When germanium incorporated on the aluminum sublattice adjacent to calcium incorporated on the aluminum sublattice (GeAl–CaAl) in wurtzite AlN in P6₃mc (charge -1, spin 1/2, about C1 symmetry, nucleus: Ca with 5 N at 2.19 to 2.96 Å, part of the defect, 3.28 Å from the atom with the most spin) is calculated with DD-PBE0 on HSE06 geometries (remark: this charge is never the stable one), the C_Q(⁴³Ca) is -1.22 MHz and the site spin magnetisation (Voronoi-cell integration) is 0.001 electrons.